| Crystal | Symmetry | Functional | Remark | Mean atomic volume [Å³ per atom] |
|---|---|---|---|---|
| InAlGa2P4 | Cm | DFT (PBE) | - | 22.2 |
| GaInAlN3 | No. 12 | DFT (PBEsol) | - | 10.1 |
| GdLi | Pm-3m | MACE-MPA-0 (machine-learned potential) | - | 26.1 |
| V3MoO8 | No. 71 | DFT-LDA | doubtful | 9.7 |
| LiMnAs | No. 129 | PET-OMat-S (machine-learned potential) | not the ground state | 15.7 |
| GaB3SbP3 | R3m | MACE-MPA-0 (machine-learned potential) | - | 15.2 |
| InGaAl2Sb4 | R3m | DFT (PBEsol) | - | 30.4 |
| HfTi3O8 | No. 121 | DFT (PBEsol) | - | 10.0 |
| GeSb2Se4 | R3m | rev-vdW-DF2 | - | 26.0 |
| MgCd2ZnO4 | No. 47 | r2SCAN meta-GGA | - | 11.6 |
| Pt3Se4S2 | R3 | PBE+D3(BJ) | - | 18.9 |
| ZrW6 | No. 69 | DFT (PBEsol) | - | 16.3 |